Simulation summary

r²SCAN gives CuAuAl2 [Pmm2] a resistivity times mean free path along worst axis of 13.6 ×10⁻¹⁶ Ω m². r²SCAN gives YNb2Ga2 [I4/mmm] an absorption of a small sphere in water (400 to 700 nm) of 11 μm²/μm³ and an absorption of a small sphere in water (700 to 1350 nm) of 7.9 μm²/μm³. r2SCAN+rVV10 predicts that Y6As2Te3S [C2/m] has an interband ε2 (3 eV) of 5.4 and an interband ε2 (5 eV) of 9.0. HSE06 gives C13H20ClN3O2 [P-1] a calculated least direct gap of 4.00 eV and a calculated band gap with spin-orbit coupling of 3.98 eV.